First-principles data

## 4H-SiC, ruthenium interstitial, 4H polytype, charge -1, spin 1/2, about C1 symmetry, nucleus: Si with 4 C at 1.76 to 1.90 Å, 3.81 Å from the atom with the most spin
r2SCAN on HSE06 geometries results
remark: the isotropic part lacks core polarization
²⁹Si isotropic hf coupling (A_xx + A_yy + A_zz)/3: -34.5 MHz
²⁹Si anisotropic HFCC A_aniso (A∥ = A_iso + 2A_aniso): -2.10 MHz